Calculated properties

BiAgCaF6 [P4_2nm]; GW (G₀W₀@r2SCAN); calculated energy band gap 6.7 eV
Ta2TiTe4Se2 [P3m1]; r2SCAN+rVV10; formation energy per atom -0.6 eV atom⁻¹
Al2MnU [Cmcm]; r²SCAN; partial DOS of U 6d states at E_F per eV and U atom 0.47; partial DOS of U 5f states at E_F per eV and U atom 2.25; partial DOS of Mn 3d states at E_F per eV and Mn atom 0.33; partial DOS of Al 3p states at E_F per eV and Al atom 0.14
Ce3Pr2NdN6 [C2/m]; r²SCAN; density of electronic states at ε_F 0.52 per eV per atom
AlNi3MnLa [P-6m2]; r²SCAN; magnitude of the Mn quadrupole coupling constant 40.6 MHz; frequency of the uppermost Mn NQR line 12.2 MHz; V_zz(Ni) -1.34 ×10²¹ V/m²; η_Q(Ni) 0.55; magnitude of the Ni quadrupole coupling constant 5.25 MHz; frequency of the uppermost Ni NQR line 2.75 MHz
Ta5VRh2 [P-4m2]; r²SCAN; R at λ = 450 nm 66 %; R at λ = 550 nm 67 %; R at λ = 633 nm 65 %; R at λ = 650 nm 65 %
Mg6RhIr [Pmm2]; r²SCAN; cell volume per atom 17 Å³/atom
ordered TlI0.5Br0.5 [P4/mmm]; r2SCAN+rVV10; V_zz(I) -0.178 ×10²¹ V/m²; η_Q(I) 0.00; magnitude of the I quadrupole coupling constant 2.97 MHz; frequency of the uppermost I NQR line 0.890 MHz; V_zz(Br) 0.083 ×10²¹ V/m²; η_Q(Br) 0.00